| Compound | Symmetry | System | Functional | Result |
|---|---|---|---|---|
| Ca2V2O7 | P-1 | (110) surface, ending in 2 O over Ca, from the bulk band edges | r2SCAN | IP 7.46 eV |
| Ca4 Mg1 N6 Si2 | Fddd | silicon vacancy defect | r2SCAN with HSE06 band edges | double acceptor level (-/2-) above Ev 2.11 eV; double acceptor level (-/2-) below Ec 1.54 eV; triple acceptor level (2-/3-) above Ev 2.19 eV; triple acceptor level (2-/3-) below Ec 1.45 eV; transition level (3-/4-) above Ev 2.35 eV; transition level (3-/4-) below Ec 1.29 eV |